Computed values

[r²SCAN] hexagonal SrZnOS in P6₃mc: static k value = 10.2
[r²SCAN] triclinic Sn₂GeF₆ in P1̄: static k value = 15.4
[r²SCAN and r²SCAN+rVV10] YGaS3 in Ama2: static k value = 9.3
[r²SCAN and PBEsol] triclinic Gd₃NbO₇ in P1̄: static k value = 42.3
[r²SCAN] tetragonal Ba₃Sc₂O₅Te in P4/mmm: static k value = 22.3
[r²SCAN+U and HSE06] FeIn2SbO7 in Imma: static k value = 26.7
[r²SCAN+U and HSE06] monoclinic Mg₅CoO₆ in C2/m: static k value = 10.2
[r²SCAN and r²SCAN+rVV10] monoclinic TeO₂ in C2/c: static k value = 11.2 [measured: TeO2 (P41212): static permittivity 23.4 (single crystal, 298 K)]
[r²SCAN] monoclinic BaZnB₂O₅ in C2: static k value = 7.6
[r²SCAN and r²SCAN+rVV10] KPrTe4 in P4/nbm: static k value = 11.7
[r²SCAN] monoclinic Ba₂AlF₇ in C2/c: static k value = 8.9
[r²SCAN and r²SCAN+rVV10] tetragonal C₄H₆FN₃Zn in I4̄2d: static k value = 4.2
[r²SCAN] MgHfF6 in Fm-3m (remark: has imaginary modes): static k value = 5.2
[r²SCAN] rhombohedral Ba₄Nb₂WO₁₂ in R3m: static k value = 139.0
[r²SCAN+U and HSE06] tetragonal Ba₂CoSi₂O₇: static k value = 8.2
[r²SCAN] rhombohedral MgIn₂N₂ in R3̄m: static k value = 20.3